Compound  Space group  System  Method  Result
Ta3CSe3  R-3  sheet, 1 layer  r2SCAN+D3(BJ)  work function 4.80 eV
ScPO3  R3m  -  r²SCAN  elastic constant C44 22.73 GPa; Poisson's ratio (Hill average) 0.372; longitudinal speed of sound in a polycrystal 6.731 km/s; transverse speed of sound in a polycrystal 3.038 km/s; elastic Debye temperature 420.6 K